| compound | space group | case | functional | result |
|---|---|---|---|---|
| AlB2-type MoB2 | - | (11-20)-oriented surface, 4.5 Å film | r2SCAN | vacuum work function 5.22 eV |
| tetragonal NaCrN2 | #122 | - | WC | near-Fermi-level density of states (DOS, window half-width ≈ 0.4 eV) 0.358 states/eV per atom; spin polarization near the Fermi level 46.84 %; largest atomic spin magnetic moment 1.041 Bohr magnetons |